PBEsol on HSE06 geometries predicts that substitutional Mg on the In site neighboring substitutional Ga on the In site (MgIn–GaIn) in bixbyite In2O3 (charge 0, spin 1/2, on the In site with 6 O at a mean 2.18 Å and the In site with 6 O at a mean 2.19 Å, about C1 symmetry, nucleus: In with 6 O at 2.13 to 2.29 Å, 4.7 Å from the atom with the most spin) (remark: a lower, rearranged state exists; the isotropic part lacks core polarization) has an A_iso(¹¹⁵In) of -79.6 MHz and a ¹¹⁵In anisotropic HF coupling A_aniso (A∥ = A_iso + 2A_aniso) of 4.40 MHz.